- hydroxylated (001) face of anatase-phase TiO2 bearing 4.7 terminal OH groups per square nanometer, surface Ti atom (bonded to 4 O, and to 2 F of the adsorbate; 1.7 Å below the adsorbate-free surface's top heavy atom) beside reacted NF3 (split into NO (with O from the slab, with no bond to the surface) and 3 × F (on Ti)), adsorbate coverage of 0.78 per nm²: r2SCAN ΔSCF on r2SCAN+rVV10 geometries (remark: its lab check passed, but had no case like this; the real surface's full reconstruction is left out; other products may be lower; less sure for a transition metal in a compound) initial-state part of the Ti 2p3/2 shift (relative to the substrate's own line) 0.24 eV